First-principles data

| compound | symmetry | system | method | calculated smallest direct gap [eV] |
|---|---|---|---|---|
| Ge2O12SiZr3 | P2, monoclinic | - | HSE06 hybrid DFT | 6.217 |
| AlAsPTl | P3m1, trigonal | - | HSE06 hybrid DFT | 0.215 |
| BrI2Rb3 | P4/mmm, tetragonal | - | DFT (PBEsol) | 3.533 |
| MgIn2H8 | P-3m1 | - | PBE0@PBE | 5.300 |
| Zn2SnGeO6 | R3 | +0.75% biaxial strain in the (10-10) plane | DFT (PBE) | 1.265 |
| AlGaInN3 | P3m1, trigonal | uniaxially strained by +2.4% along [0001] | HSE06@PBE | 1.345 |
| ordered GaP0.875As0.125 | F-43m, cubic | - | HSE03 | 1.965 |
| ordered Ba0.5Sr0.5Mg2As2 | P-3m1, trigonal | - | HSE06@PBE | 2.091 |